Compound  Symmetry  Case  Functional  E<sub>vac</sub> − E<sub>VBM</sub> [eV]
GeSi<sub>2</sub>  C2/m, monoclinic  (100) face, 11.8-Å-thick slab passivated with hydrogen  MS2  4.9
AlAs  -  film, in (110) orientation,, thickness ≈ 8 Å, P substituted for the outermost As  HSE06  6.0
Al<sub>3</sub>As<sub>2</sub>P  I-4m2, tetragonal  (100) face, 6.0 Å thick  HSE06@PBE  5.8
SnSi5C6  P31m  (10-10) surface, 9.5 Å film  PBE  5.8
Cl<sub>4</sub>I<sub>2</sub>Li<sub>3</sub>Na<sub>3</sub>  P2/m, monoclinic  (110) face, 3.5 Å thick  PBEsol  6.3
C<sub>3</sub>Si<sub>5</sub>  -  free-standing 2D crystal  HSEsol  5.2
CaI<sub>6</sub>LaNa  P312, trigonal  (11-20) face, 11.9 Å thick  PBE  6.4
NaAlSSe  R3m  (11-20) surface, 12.6 Å film  PBE  4.9
CaMg<sub>2</sub>Sb<sub>2</sub>  P-3m1, trigonal  (0001) face, 14.9 Å thick  PBE+D3(BJ)  3.9
AlO<sub>2</sub>Rb  Pna2<sub>1</sub>, orthorhombic  (010) face, 4.0 Å thick  PBE+D3(BJ)  4.1
GeLi<sub>2</sub>O<sub>3</sub>  Cmc2<sub>1</sub>, orthorhombic  (100) face, 4.8 Å thick  HSE06@PBE  7.4
AlAs<sub>6</sub>Ga<sub>3</sub>In<sub>2</sub>  P31m, trigonal  (10-10) face, 18.4 Å thick  PBEsol+D3(BJ)  4.9